{"formula": "LaPdPt3Al3", "sg": "P2/m", "xc": "AM05", "remark": "doubtful: it includes the strain energy of another functional's geometry", "alloy formation enthalpy from the R-3m parent compounds LaPt4Al3 and LaPd4Al3 [meV atom⁻¹]": 18.21}